First-principles data

Q: What does HSE06 give for silver tin antimonide (Ag4SnSb) (space group P4/mmm) (remark: doubtful: it includes the strain energy of another functional's geometry)?
A: The formation energy from the elements is 0.1 eV/atom.

Task: estimate the r2SCAN+D4 result for a neutral Ga-on-In antisite (site 1 of 2) in In2GaBP4 (space group Pm) (32-atom cell, from the pure elements).
Answer: E_form -0.6 eV

Q: What does GGA-PBEsol give for SrMgAgSn2 (space group I-4m2)?
A: The cell volume per atom is 26 Å³/atom.

Q: What does r²SCAN give for a neutral O interstitial in Ti5O (space group C2/c) (36-atom cell)?
A: The maximum change in position of a host atom is 0.057 Å.